Simulation summary

1. TiVMn<sub>2</sub>B<sub>2</sub> [Fmm2]: revTPSS (remark: doubtful: it includes the strain energy of another functional's geometry) mixing enthalpy with respect to Fmmm VMnB and Fmmm TiMnB 9.342 meV per atom